Simulation summary

We ran HSE06 on tetragonal Lu3 Ni2 Rh1 (P4/mmm) and found that its density of states within about 0.2 eV of the Fermi energy is 0.433 states/eV per atom.

We ran r²SCAN+D3(BJ) on Hf2ZrSeTe5 (P3m1) (at 4 GPa) and found that its density of states within about 0.2 eV of the Fermi energy is 0.231 states/eV per atom.

When Y2SeS (R3m) is calculated with HSE06, the density of states within about 0.2 eV of the Fermi energy is 0.107 states/eV per atom.

When orthorhombic La2 Si3 (Imm2) is calculated with optB88-vdW, the density of states within about 0.2 eV of the Fermi energy is 0.393 states/eV per atom.

We ran PBEsol+SOC on monoclinic Co2 Fe1 (C2/c) ([010] axis strained uniaxially by +2.4%) and found that its density of states within about 0.2 eV of the Fermi energy is 1.074 states/eV per atom, its highest spin moment of any atom is 2.498 μB and its highest atom-resolved orbital moment m$_L$ in absolute value is 0.075 μB.

When trigonal Hf1 Pt1 Se6 Zr1 (P3m1) (-1% isotropic strain within the (0001) plane) is calculated with rVV10, the density of states within about 0.2 eV of the Fermi energy is 0.095 states/eV per atom, the elastic strain energy is 2.146 meV atom⁻¹ and the avg. in-plane stress (+ = tension) is -1.415 GPa.

We ran HSE06 on trigonal Ni1 Sb2 Zn1 (P$\bar{3}$m1) and found that its density of states within about 0.2 eV of the Fermi energy is 0.333 states/eV per atom and its ⟨v$_F$⟩ is 6.793 10⁵ m/s.

When ZrSn2Ga (I4/mmm) is calculated with HSE06, the density of states within about 0.2 eV of the Fermi energy is 0.533 states/eV per atom, the ⟨v$_F$⟩ is 4.948 10⁵ m/s, the elastic stiffness coefficient c$_{11}$ is 84.20 GPa, the elastic stiffness coefficient c$_{12}$ is 99.10 GPa, the elastic stiffness coefficient c$_{13}$ is 68.41 GPa and the elastic stiffness coefficient c$_{33}$ is 121.4 GPa.